First-principles data

Crystal	Case	Functional	Electronic (clamped-ion) part of the piezoelectric coefficient e33 [C/m²]	Internal-strain contribution to the piezoelectric constant e33 [C/m²]	Frozen-ion elastic constant C33 [GPa]
Hf0.5Zr0.5O2:(Mg,Nb) in the polar Pca2₁ phase, on 6.25% and 12.5% of cation sites respectively	fully relaxed (zero stress), one Hf13Zr13Nb4Mg2O64 SQS realization, single ferroelectric domain, Voigt axes 1 ∥ long lattice vector and 3 ∥ P counted from fluorite	r2SCAN+rVV10	0.62	-2.19	438